First-principles data

Compound & Space group & experimental value & Functional & Result \\
\hline
Na3S2Se & P-62m & - & r2SCAN+rVV10 & density 2.54 g/cc; energy relative to competing phases 18 meV/atom; E_coh per atom 3.03 eV per atom \\
O4TcTi & Cmmm & - & r2SCAN+U & density 5.38 g/cc; energy relative to competing phases 11 meV/atom \\
BiCuO3 & R3c & - & r2SCAN & density 9.09 g/cc; energy relative to competing phases 64 meV/atom; E_coh per atom 3.86 eV per atom \\
Mn4Rh3Te4 & I-42m & - & r2SCAN+rVV10 & density 7.81 g/cc; E_coh per atom 4.19 eV per atom; density of states at the Fermi level 0.369 per eV per atom \\
O7Tl4V2 & P-3m1 & O7Tl4V2 (phase not stated): density 8.21 g/cm³ (292 K) & r2SCAN+rVV10 & density 7.45 g/cc; energy relative to competing phases -22 meV/atom; E_coh per atom 4.90 eV per atom \\
BeCl4In2 & P21 & - & PBE & density 2.99 g/cc; energy relative to competing phases -27 meV/atom; E_coh per atom 3.16 eV per atom \\
RbReO4 & I41/a & density 4.99 g/cm³ (H0_4) & r2SCAN & density 4.95 g/cc; energy relative to competing phases -184 meV/atom; E_coh per atom 5.33 eV per atom \\
CdGeO3 & R-3c & CdGeO3 (diopside type, C2/c): density 5.7 g/cm³ (direct density measurement) & r2SCAN & density 7.52 g/cc; energy relative to competing phases 88 meV/atom; E_coh per atom 4.25 eV per atom \\
As4Rh6Sr & P-6m2 & - & r2SCAN & density 9.58 g/cc; energy relative to competing phases 16 meV/atom; E_coh per atom 4.84 eV per atom; density of states at the Fermi level 0.48 per eV per atom \\
I2Li2Ni3O12 & R-3 & - & r2SCAN & density 5.70 g/cc; energy relative to competing phases 123 meV/atom; E_coh per atom 3.66 eV per atom; density of states at the Fermi level 0.22 per eV per atom \\
MnO6TiW & P42nm & - & r2SCAN+U & density 6.34 g/cc; energy relative to competing phases 53 meV/atom \\
RbMnIO6 & P312 & - & r2SCAN & density 4.29 g/cc; energy relative to competing phases -9 meV/atom; E_coh per atom 3.72 eV per atom \\